{"formula": "the gas-phase protolysis SiH3N(CH3)2 + HI → SiH3I + HN(CH3)2", "xc": "ωB97M-V//ωB97X-D3(BJ)", "Eckart tunnelling factor κ at 100 °C for the highest TS": 1, "Eckart tunnelling factor κ at 200 °C for the highest TS": 1, "Eckart tunnelling factor κ at 300 °C for the highest TS": 1, "Eckart tunnelling factor κ at 400 °C for the highest TS": 1}
{"formula": "N at the grain boundary of a Σ13 (431)[-111] symmetric tilt bicrystal of bcc Mo", "case": "interstitial solute, areal density 0.99 nm⁻²", "xc": "DFT (r2SCAN)", "shortest N–Mo interatomic distance [Å]": 2.09, "Bader charge qB of the N impurity [e]": -1.51, "change in grain boundary normal expansion with respect to the clean boundary [Å]": 0.02}
{"formula": "non-crystalline In–Ga–Zn oxide with [In]:[Ga]:[Zn] = 5:1:3", "case": "Zn atom (neighbours O at 1.93, 1.94 and 2.04 Å; H at 1.64 Å; nearest metal In at 2.75 Å; 1.64 Å from the defect) at an O vacancy holding one H (charge -1; as H on metal; the missing O was bonded to 3 In and 1 Zn; nearest metals In at 1.9 Å, Zn at 2.3 Å, In at 2.3 Å, In at 2.5 Å and In at 3.7 Å)", "xc": "HSE06 ΔSCF on r2SCAN geometries", "remark": "not checked against measurements; a learned potential made the glass; it may ionize in a larger cell; metals trap two of the electrons, and in HSE06 such forms are almost never as stable as charge +1; without the cell's charged background, about 0.2 eV higher per unit of positive charge", "Zn 2p BE shift vs. mean Zn BE of the defect-free film [eV]": -0.65}
{"formula": "B-doped wurtzite Al0.75Sc0.25N with B on 8.33% of cation sites", "case": "biaxially strained (+1%) (0001) film, single Al32Sc12B4N48 SQS, coherent polarization reversal through the layered hexagonal phase", "xc": "DFT-PBEsol", "remark": "the same calculation in r2SCAN+rVV10 missed its lab check; real films switch at far lower fields", "theoretical intrinsic coercivity from the steepest slope of the polarization-reversal path, forward [MV/cm]": 14.7, "backward-switching intrinsic Ec, from the steepest gradient of the energy–polarization path [MV/cm]": 17.0}
{"formula": "gas-phase dissociative electron attachment e⁻ + ReO2Me → Re(O)Me + O⁻", "xc": "r2SCAN-D4//ωB97X-D3(BJ)", "remark": "not checked against measurements", "minimum energy thermochemically required for the reaction at 0 K [eV]": 5.62}
{"formula": "GaAs", "sg": "F-43m", "case": "ordered Mg-for-Ga substitution (1 per 8 Ga sites), neutral Ga7MgAs8 supercell, space group F-43m, uniaxial tension along [111], all other stress components relaxed", "xc": "DFT-PBEsol", "remark": "not checked against measurements; earlier instabilities weren't tested", "theoretical tensile strength, taken at the first true-stress peak [GPa]": 10.8, "ε_eng at peak tensile stress [%]": 15.6, "solute-induced relative change in the host's ideal strength in tension [%]": -15.7}
{"formula": "diamond cubic Si", "case": "Zn-vacancy complex (v(Si)–Zn(Si)), charge -2, spin 1, about C3v symmetry, nucleus: Si with 3 Si at 2.37 Å, with the most spin, mean of 3 alike", "xc": "hybrid DFT (HSE06)", "remark": "the isotropic part lacks core polarization", "²⁹Si A-tensor principal component of least magnitude [MHz]": -220, "median-magnitude eigenvalue of A(²⁹Si) [MHz]": -221, "²⁹Si principal hyperfine coupling constant of largest magnitude [MHz]": -274}
{"formula": "decomposition of surface-bound Al(CH3)2F to surface-bound Al(CH3)2 and fluorine adatom on Rh(211)", "xc": "rev-vdW-DF2", "remark": "the barrier may be far too high, as the path may not begin at the reactant's lowest pose", "breaking Al-F bond distance at the TS [Å]": 2.64, "magnitude of the imaginary frequency at the transition state in the rigid-slab approximation [cm^-1]": 172, "q_ads(TS), net Bader charge [e]": 0.43, "change in forward activation energy on including zero-point energy [eV]": -0.02}
{"formula": "addition reaction WO2Cl2 + HCHO → W(HCOO)(OH)Cl2 in the gas phase", "xc": "CCSD(T)//ωB97X-D3(BJ)", "remark": "not checked against measurements; strong spin-orbit coupling is left out; its basis overbinds saddles with such heavy atoms, so the barrier is probably too low", "enthalpy of the singlet transition state for step 1 of 2 relative to the separated reactants at 298 K [kJ/mol]": 42.0}
{"formula": "gaseous TaCl2(OMe)⁻", "case": "doublet, anion of: dichloro(methoxo)tantalum", "xc": "B2GP-PLYP-D3(BJ)//ωB97X-D3(BJ)", "quartet-state electronic energy with respect to the doublet state [eV]": 0.37}
{"formula": "gaseous SeS", "case": "name: selenium monosulfide", "xc": "ωB97X-D3(BJ)", "zero-point energy EZP [eV]": 0.038, "harmonic vibrational wavenumber [cm^-1]": 608}
{"formula": "α-cristobalite SiO2(101) slab with single (Q3) silanols at a coverage of 4.9 nm⁻²", "case": "Si atom (in Cl4HOSi2; bonded to O, Cl and Si, and to O of the surface) of the adsorbed product of the step O-Si(SiCl3)Cl2* + H2O → O-Si(SiCl3)Cl(OH)* + HCl (earlier: Si2Cl6 binds at O-H and loses Cl as HCl; SiCl3 = trichlorosilyl), adsorbate coverage of 0.61 per nm²", "xc": "r2SCAN ΔSCF on r2SCAN+rVV10 geometries", "remark": "its lab check passed, but had no case like this; the product may have lower forms", "Si 2p3/2 BE (vs. E_vac of the adsorbate-free surface, one-point calibration to experiment) [eV]": 108.32, "Si 2p3/2 CLS relative to the substrate component [eV]": -0.32, "Si 2p3/2 CLS in the initial-state approximation, relative to the substrate peak [eV]": 0.20, "final-state component of the Si 2p3/2 CLS (referenced to the substrate line) [eV]": -0.52}